- a free-standing (100) film of 4 cation layers cut from polar orthorhombic (Pca21) ZrO2, polar axis c, with 2 H2O taken up on each face per 26 Å² cell: HSE06 on r2SCAN+rVV10 geometries (remark: the same calculation in r2SCAN+rVV10 missed its lab check) γ_surf (mean of both faces, relative to the crystal and free H2O at 0 K) 0.0 J/m2, [E(slab + n H2O) − E(bare slab) − n E(H2O)]/n -1.418 eV
- free-standing (001) slab of antipolar orthorhombic (Pbca) Hf0.5Zr0.5O2 with 6 cation layers, indexed on a 10.0 × 5.2 × 5.1 Å cell, Hf and Zr in alternate planes, in-plane lattice relaxed, with areas as cut, bare: r2SCAN+rVV10 (remark: not checked against measurements) γ_surf (mean of both faces) 2.1 J/m2, excess energy over the monoclinic bulk crystal (space group P21/c) 603.1 meV per cation, total energy of the corresponding bulk phase relative to the bulk m-phase (P21/c) 22.0 meV per cation, magnitude of the vacuum potential step across the slab 0.00 eV